Computed values

Compound, Space group, Case, Functional, Remark, Result
3C-SiC, F-43m, "Ca on C's site, charge +3, 1 unpaired electron, Ca relaxed off the site, no free-carrier scattering, 1e20 defects/cm³", r2SCAN + T-matrix and Boltzmann transport, this method missed its lab check on dopants that give free carriers; leaves out scattering by the defect's spin or reorientation; may not be converged in the phonon mesh, phonon thermal conductivity at 300 K with the defect's mass mismatch but unchanged force constants 340 W/m·K
β-Si3N4, -, "In replacing Si (In(Si)), direction-averaged, defect charge -1, carrier-phonon scattering not included", r2SCAN + T-matrix and Boltzmann transport, this method missed its lab check on dopants that give free carriers; the defect's scattering is probably a little low; may not be converged in the phonon mesh; this method makes the pure crystal's conductivity far too high, "κ_ph (T = 300 K, n_def = 1 × 10¹⁷ cm⁻³) 203 W/m·K; lattice thermal conductivity (LTC) with 1 × 10^18 defects/cm^3 at T = 300 K 192 W/m·K; phonon thermal conductivity at 300 K and a defect density of 1 × 10¹⁹ cm⁻³ 142 W/m·K; lattice thermal conductivity at 300 K for a defect concentration of 1 × 10²⁰ cm⁻³ 63.0 W/m·K"
ZnInGaO4, R3m, "Zr replacing In (Zr(In)), orientationally averaged, ordered configuration, 1×10²⁰ cm⁻³ defects in the +1 charge state, without scattering by free carriers", PBEsol (partly with r2SCAN force constants) + T-matrix and Boltzmann transport, "the same calculation in r2SCAN missed its lab check on dopants that give free carriers; the defect's scattering is probably a little low; the change in the bonds probably reaches beyond the atoms calculated; the real, disordered material conducts heat much less well", lattice thermal conductivity at 300 K with defect scattering from force-constant changes only 22.2 W/m·K
c-BN, -, "As interstitial defect (As(i)), -1 charge state, 1 × 10²⁰ defects per cm³, excluding phonon scattering by free carriers", PBEsol (partly with r2SCAN force constants) + T-matrix and Boltzmann transport, "the same calculation in r2SCAN missed its lab check on dopants that give free carriers; the defect's scattering is probably a little low; from a small supercell, whose images affect the defect strongly", lattice contribution to thermal conductivity at 300 K including boundary scattering with L_b = 20 nm 48.9 W/m·K; lattice contribution to thermal conductivity at 300 K including boundary scattering with L_b = 100 nm 99.6 W/m·K; lattice contribution to thermal conductivity at 300 K including boundary scattering with L_b = 1000 nm 155 W/m·K
corundum (Al2O3), -, "K replacing Al (K(Al)), -2 charge state, K relaxed off-center, excluding scattering by free carriers, orientationally averaged", PBEsol (partly with r2SCAN force constants) + T-matrix and Boltzmann transport, the same calculation in r2SCAN missed its lab check on dopants that give free carriers; the defect's scattering is probably a little low, "κ_ph (T = 300 K, n_def = 1 × 10¹⁷ cm⁻³) 36.4 W/m·K; lattice thermal conductivity (LTC) with 1 × 10^18 defects/cm^3 at T = 300 K 36.3 W/m·K; phonon thermal conductivity at 300 K and a defect density of 1 × 10¹⁹ cm⁻³ 34.9 W/m·K; lattice thermal conductivity at 300 K for a defect concentration of 1 × 10²⁰ cm⁻³ 27.5 W/m·K; 300 K lattice thermal conductivity at a defect density of 1E21 cm-3 14.4 W/m·K"
zinc-blende GaAs, -, "Al interstitial defect (Al(i)), defects of charge +1, ignoring scattering from mobile carriers", r2SCAN + T-matrix and Boltzmann transport, this method missed its lab check on dopants that give free carriers; the defect's scattering is probably a little low, "κ_ph (T = 300 K, n_def = 1 × 10¹⁷ cm⁻³) 42.5 W/m·K; lattice thermal conductivity (LTC) with 1 × 10^18 defects/cm^3 at T = 300 K 41.8 W/m·K; phonon thermal conductivity at 300 K and a defect density of 1 × 10¹⁹ cm⁻³ 37.0 W/m·K; lattice thermal conductivity at 300 K for a defect concentration of 1 × 10²⁰ cm⁻³ 22.5 W/m·K; 300 K lattice thermal conductivity at a defect density of 1E21 cm-3 9.78 W/m·K"
wurtzite AlN, P63mc, "Cl on N's site, charge +2, no free-carrier scattering, 1e20 defects/cm³, averaged over directions", HSE06 (partly with r2SCAN force constants) + T-matrix and Boltzmann transport, the same calculation in r2SCAN missed its lab check on dopants that give free carriers; the defect's scattering is probably a little low, lattice contribution to thermal conductivity at 300 K including boundary scattering with L_b = 20 nm 26.6 W/m·K; lattice contribution to thermal conductivity at 300 K including boundary scattering with L_b = 100 nm 52.9 W/m·K; lattice contribution to thermal conductivity at 300 K including boundary scattering with L_b = 1000 nm 94.8 W/m·K
α-Ga2O3, R-3c, "Ti on Ga's site, charge +1, no free-carrier scattering, 1e20 defects/cm³, averaged over directions", r2SCAN + T-matrix and Boltzmann transport, this method missed its lab check on dopants that give free carriers; the defect's scattering is probably a little low, lattice contribution to thermal conductivity at 300 K including boundary scattering with L_b = 20 nm 5.79 W/m·K; lattice contribution to thermal conductivity at 300 K including boundary scattering with L_b = 100 nm 8.98 W/m·K; lattice contribution to thermal conductivity at 300 K including boundary scattering with L_b = 1000 nm 13.3 W/m·K